Task: estimate the r2SCAN meta-GGA result for G-phase MnAl12.
Answer: Mn-3d N(EF) per eV per Mn atom 0.58 and Al-3p N(EF) per eV per Al atom 0.18

Q: What does r2SCAN meta-GGA give for FeAl6Si2 [P-62m]?
A: The Fe-3d N(EF) per eV per Fe atom is 0.36, the Al-3p N(EF) per eV per Al atom is 0.10 and the Si-3p N(EF) per eV per Si atom is 0.16.

Task: estimate the r2SCAN meta-GGA result for CrCo2GaC [P4/mmm].
Answer: Cr-3d N(EF) per eV per Cr atom 0.84, Co-3d N(EF) per eV per Co atom 0.86, Ga-4s N(EF) per eV per Ga atom 0.029, Ga-4p N(EF) per eV per Ga atom 0.16 and C-2p N(EF) per eV per C atom 0.11

Q: What does r2SCAN meta-GGA give for Pd4Cu2Ag [R-3m]?
A: The Pd-4d N(EF) per eV per Pd atom is 0.98, the Cu-3d N(EF) per eV per Cu atom is 0.25 and the Ag-4d N(EF) per eV per Ag atom is 0.037.

Task: estimate the r2SCAN+rVV10 result for Ag3SiSe4 [Pmn21].
Answer: Ag-4d N(EF) per eV per Ag atom 0.33, Si-3p N(EF) per eV per Si atom 0.037 and Se-4p N(EF) per eV per Se atom 0.84

Q: What does r2SCAN meta-GGA give for YCo [Pnma]?
A: The Y-4d N(EF) per eV per Y atom is 0.50 and the Co-3d N(EF) per eV per Co atom is 0.43.

Task: estimate the r2SCAN meta-GGA result for CeNi5In [P6_3/mmc].
Answer: Ce-5d N(EF) per eV per Ce atom 0.30, Ce-4f N(EF) per eV per Ce atom 1.38, Ni-3d N(EF) per eV per Ni atom 0.79, In-5s N(EF) per eV per In atom 0.065 and In-5p N(EF) per eV per In atom 0.35

Q: What does r2SCAN meta-GGA give for Hf5FeSn3 [P6_3/mcm]?
A: The Hf-5d N(EF) per eV per Hf atom is 0.80, the Fe-3d N(EF) per eV per Fe atom is 0.38, the Sn-5s N(EF) per eV per Sn atom is 0.009 and the Sn-5p N(EF) per eV per Sn atom is 0.11.

Q: What does r2SCAN meta-GGA give for Ru2MnGa [P4/mmm]?
A: The Ru-4d N(EF) per eV per Ru atom is 0.90, the Mn-3d N(EF) per eV per Mn atom is 0.33, the Ga-4s N(EF) per eV per Ga atom is 0.020 and the Ga-4p N(EF) per eV per Ga atom is 0.14.

Q: What does r2SCAN meta-GGA give for Sr3Al4Si2 [C2/m]?
A: The Sr-4d N(EF) per eV per Sr atom is 0.46, the Al-3p N(EF) per eV per Al atom is 0.24 and the Si-3p N(EF) per eV per Si atom is 0.15.

Q: What does r2SCAN meta-GGA give for Sr2PdAuIn4 [Amm2]?
A: The Sr-4d N(EF) per eV per Sr atom is 0.33, the Pd-4d N(EF) per eV per Pd atom is 0.13, the Au-5d N(EF) per eV per Au atom is 0.062, the In-5s N(EF) per eV per In atom is 0.070 and the In-5p N(EF) per eV per In atom is 0.40.

Q: What does r2SCAN meta-GGA give for VAl [Pmma]?
A: The V-3d N(EF) per eV per V atom is 0.94 and the Al-3p N(EF) per eV per Al atom is 0.17.

Q: What does r2SCAN meta-GGA give for LaPd2GeSi [I4mm]?
A: The La-5d N(EF) per eV per La atom is 0.70, the La-4f N(EF) per eV per La atom is 0.075, the Pd-4d N(EF) per eV per Pd atom is 0.35, the Ge-4s N(EF) per eV per Ge atom is 0.049, the Ge-4p N(EF) per eV per Ge atom is 0.41 and the Si-3p N(EF) per eV per Si atom is 0.36.

Q: What does r2SCAN meta-GGA give for MgTaPd4 [C2/m]?
A: The Ta-5d N(EF) per eV per Ta atom is 1.09 and the Pd-4d N(EF) per eV per Pd atom is 0.25.

Task: estimate the r2SCAN meta-GGA result for BaSrGe3 [Cmcm].
Answer: Ba-5d N(EF) per eV per Ba atom 0.35, Sr-4d N(EF) per eV per Sr atom 0.48, Ge-4s N(EF) per eV per Ge atom 0.13 and Ge-4p N(EF) per eV per Ge atom 0.49

Q: What does r2SCAN meta-GGA give for Ca2YPt [P4mm]?
A: The Ca-3d N(EF) per eV per Ca atom is 0.45, the Y-4d N(EF) per eV per Y atom is 0.74 and the Pt-5d N(EF) per eV per Pt atom is 0.15.

Task: estimate the r2SCAN meta-GGA result for CuMn4AlSe8 [F-43m].
Answer: Cu-3d N(EF) per eV per Cu atom 0.29, Mn-3d N(EF) per eV per Mn atom 0.31, Al-3p N(EF) per eV per Al atom 0.042 and Se-4p N(EF) per eV per Se atom 0.46

Q: What does r2SCAN meta-GGA give for Y4PdGa [C2/c]?
A: The Y-4d N(EF) per eV per Y atom is 1.03, the Pd-4d N(EF) per eV per Pd atom is 0.16, the Ga-4s N(EF) per eV per Ga atom is 0.033 and the Ga-4p N(EF) per eV per Ga atom is 0.41.

Q: What does r2SCAN meta-GGA give for ScPtIn5 [P4/mmm]?
A: The Sc-3d N(EF) per eV per Sc atom is 0.75, the Pt-5d N(EF) per eV per Pt atom is 0.21, the In-5s N(EF) per eV per In atom is 0.095 and the In-5p N(EF) per eV per In atom is 0.23.

Q: What does r2SCAN meta-GGA give for Zr6B2CS3 [C2/m]?
A: The Zr-4d N(EF) per eV per Zr atom is 0.54, the B-2p N(EF) per eV per B atom is 0.14, the C-2p N(EF) per eV per C atom is 0.071 and the S-3p N(EF) per eV per S atom is 0.10.

Task: estimate the r2SCAN meta-GGA result for TiTa2Ge2 [P4/mbm].
Answer: Ti-3d N(EF) per eV per Ti atom 0.56, Ta-5d N(EF) per eV per Ta atom 0.30, Ge-4s N(EF) per eV per Ge atom 0.004 and Ge-4p N(EF) per eV per Ge atom 0.042

Task: estimate the r2SCAN meta-GGA result for dinickel silicide [P-62m].
Answer: Ni-3d N(EF) per eV per Ni atom 0.31 and Si-3p N(EF) per eV per Si atom 0.18

Task: estimate the r2SCAN+rVV10 result for BaSc2Bi2 [I4/mmm].
Answer: Ba-5d N(EF) per eV per Ba atom 0.35, Sc-3d N(EF) per eV per Sc atom 0.87, Bi-6s N(EF) per eV per Bi atom 0.009 and Bi-6p N(EF) per eV per Bi atom 0.093

Q: What does r2SCAN meta-GGA give for SrCo2C2 [I4/mmm]?
A: The Sr-4d N(EF) per eV per Sr atom is 0.12, the Co-3d N(EF) per eV per Co atom is 0.29 and the C-2p N(EF) per eV per C atom is 0.17.

Q: What does r2SCAN meta-GGA give for Sr4RhCu3 [Pmm2]?
A: The Sr-4d N(EF) per eV per Sr atom is 0.50, the Rh-4d N(EF) per eV per Rh atom is 0.58 and the Cu-3d N(EF) per eV per Cu atom is 0.083.

Q: What does r2SCAN+rVV10 give for Y4SiAsTe2 [P2/m]?
A: The Y-4d N(EF) per eV per Y atom is 0.44, the Si-3p N(EF) per eV per Si atom is 0.085, the As-4s N(EF) per eV per As atom is 0.002, the As-4p N(EF) per eV per As atom is 0.050, the Te-5s N(EF) per eV per Te atom is 0.002 and the Te-5p N(EF) per eV per Te atom is 0.064.

Q: What does r2SCAN+rVV10 give for PtNb8Se20 [C2/m]?
A: The Pt-5d N(EF) per eV per Pt atom is 0.25, the Nb-4d N(EF) per eV per Nb atom is 0.52 and the Se-4p N(EF) per eV per Se atom is 0.11.

Q: What does r2SCAN meta-GGA give for Mg2Ir5PtB2 [P4/mbm]?
A: The Ir-5d N(EF) per eV per Ir atom is 0.63, the Pt-5d N(EF) per eV per Pt atom is 1.22 and the B-2p N(EF) per eV per B atom is 0.18.

Task: estimate the r2SCAN meta-GGA result for Ba2SrCaAu [P4/mmm].
Answer: Ba-5d N(EF) per eV per Ba atom 0.81, Sr-4d N(EF) per eV per Sr atom 0.84, Ca-3d N(EF) per eV per Ca atom 0.31 and Au-5d N(EF) per eV per Au atom 0.028

Q: What does r2SCAN meta-GGA give for Sr2MnPd3As4 [P-4m2]?
A: The Sr-4d N(EF) per eV per Sr atom is 0.16, the Mn-3d N(EF) per eV per Mn atom is 0.28, the Pd-4d N(EF) per eV per Pd atom is 0.27, the As-4s N(EF) per eV per As atom is 0.023 and the As-4p N(EF) per eV per As atom is 0.35.

Task: estimate the r2SCAN meta-GGA result for La7Rh4Ir [Cm].
Answer: La-5d N(EF) per eV per La atom 0.65, La-4f N(EF) per eV per La atom 0.059, Rh-4d N(EF) per eV per Rh atom 0.14 and Ir-5d N(EF) per eV per Ir atom 0.097

Task: estimate the r2SCAN meta-GGA result for ScMnAl [Amm2].
Answer: Sc-3d N(EF) per eV per Sc atom 0.81, Mn-3d N(EF) per eV per Mn atom 0.50 and Al-3p N(EF) per eV per Al atom 0.26